- baddeleyite (zirconia), substitutional niobium on the zirconium site next to an interstitial fluorine atom, charge +1, spin 1/2, about C1 symmetry, nucleus: Nb with 7 O at 1.91 to 2.33 Å, part of the defect, 3.91 Å from the atom with the most spin: PBEsol on HSE06 geometries (remark: not checked against measurements; a lower, rearranged state exists) ⁹³Nb quadrupolar coupling constant (C_Q) -78.0 MHz
- non-crystalline In-Ga oxide of metal composition In:Ga = 1:2, Ga atom (bonded to 4 O; 2.51 Å from the defect) at interstitial H (charge -1; as a hydroxyl; nearest metals Ga at 2.5 Å, In at 2.7 Å, Ga at 2.8 Å, Ga at 3.0 Å and In at 3.1 Å): HSE06 on r²SCAN geometries (remark: such values missed their lab check; a learned potential made the glass; metals trap two of the electrons, and in HSE06 such forms are almost never as stable as charge +1; the sign means little, as η is near 1) C_Q(⁷¹Ga) -8.4 MHz